DFT results

intermetallic Nb7Cu (I4/mmm) / PET-OMat-S (machine-learned potential) (remark: without LO-TO splitting) / ω_max(Γ): 218 1/cm
BaZnPb2 (I4/mmm) / DFT (PBEsol) / electronic DOS in a window of about ±0.2 eV centered on the Fermi energy: 0.470 states/eV per atom / Voigt–Reuss–Hill shear modulus: 18.28 GPa / Young's modulus (Voigt–Reuss–Hill average): 47.43 GPa / C11: 59.95 GPa / C12: 26.99 GPa / C13: 30.92 GPa
magnesium indium telluride MgIn2Te4 (I422), at 4 GPa / PET-OMat-S (machine-learned potential) / volume per atom: 29.6 Å^3/atom
C7H3F2P (P2_1/m) / r²SCAN+D3(BJ) / volume per atom: 13.0 Å^3/atom
intermetallic Ta4IrCd3 (Pmmm) / SevenNet-0 (machine-learned potential) (remark: doubtful: it relaxed to a cell whose proportions differ from the given one's by over 8%) / ΔE_f: 0.10 eV atom⁻¹
intermetallic AuBiCo6In4 (P3m1) / MACE-MPA-0 (machine-learned potential) / volume per atom: 17.3 Å^3/atom
ordered Si4Sn0.5Ge2.5C (Fmm2), +1.5% shear strain between [100] and [010] / DFT (r2SCAN) / electronic DOS in a window of about ±0.4 eV centered on the Fermi energy: 0.097 states/eV per atom / strain energy: 0.653 meV per atom / shear stress: 0.750 GPa
ordered Sn0.6Ge0.4 (Cm), +1.2% shear strain between [100] and [010] / PET-MAD-S 1.6 (machine-learned potential) / strain energy: 0.209 meV per atom / shear stress: 0.215 GPa
intermetallic FeBi2 (I4/mcm), spins up-down-up-down / DFT (r2SCAN) / electronic DOS in a window of about ±0.4 eV centered on the Fermi energy: 0.722 states/eV per atom / maximum local spin moment: 2.956 μ_B
SrGeF6 (R-3) / DFT (PBEsol) / volume per atom: 16.0 Å^3/atom
V15Co (Cmmm) / SevenNet-0 (machine-learned potential) (remark: doubtful: it relaxed to a cell whose proportions differ from the given one's by over 8%) / volume per atom: 13.2 Å^3/atom
intermetallic Ni5Au (P4/mmm) / DFT (r2SCAN) / C13: 172.5 GPa / C33: 226.1 GPa / C44: 104.4 GPa / maximum local spin moment: 0.800 μ_B / ν_H: 0.334 / speed of sound (longitudinal, polycrystalline): 5.098 km/s
In4SiO8 (C2/m) / LAK / calculated band gap: 1.93 eV
barium lanthanum niobium oxide BaLa2Nb2O9 (I4/mmm), -1% uniaxial strain along [100] / DFT (PBEsol) / volume per atom: 13.9 Å^3/atom
C6H14N2O10 (P-1) / vdW-DF3-opt2 (remark: doubtful) / m_h* (harmonic average over directions): 2.829 mₑ
intermetallic MoAl5 (R-3c) / AM05 (remark: doubtful: it includes the strain energy of another functional's geometry) / ΔE_f: -0.23 eV atom⁻¹
HfNbCrN3 (C2/c) / MS-PBEl / electronic DOS in a window of about ±0.4 eV centered on the Fermi energy: 0.369 states/eV per atom / spin polarisation near the Fermi level: 24.93 % / maximum local spin moment: 2.754 μ_B
copper bismuth oxide CuBiO2 (P6_3/mmc) / DFT (PBEsol) / ΔE_f: -0.87 eV atom⁻¹
RbGeBiI6 (P312) / DFT (PBEsol) / lowest zone-centre optic mode frequency (negative when imaginary): 12.43 1/cm / mean electronic dielectric constant ε_∞: 4.962 / n_avg (long-wavelength limit, mean over directions): 2.228
terbium telluride TbTe (Fm-3m), +2% biaxial strain in the (110) plane, other dimensions held / DFT (PBEsol) (remark: doubtful: the cells may be in different spin or electronic states, so their differences needn't come from the stated change) / electronic DOS in a window of about ±0.2 eV centered on the Fermi energy: 4.005 states/eV per atom / mean Fermi speed: 0.788 10⁵ m/s / spin polarisation near the Fermi level: -90.04 % / maximum local spin moment: 5.490 μ_B / strain energy: -0.088 meV per atom
Cu2CoI4 (Fmm2), +2.25% biaxial strain in the (001) plane / hybrid DFT (HSE06) / calculated band gap: 2.43 eV
CaCoPdGe2 (I-4m2) / DFT (r2SCAN) / magnetic moment: 0.22 Bohr magnetons per atom
cobalt indium titanium oxide CoIn2TiO6 (R3), +1.5% biaxial strain in the (0001) plane / DFT (PBEsol) / calculated band gap: 0.20 eV
ZrYNO2 (I2_12_12_1), at 8 GPa / SevenNet-0 (machine-learned potential) / volume per atom: 13.1 Å^3/atom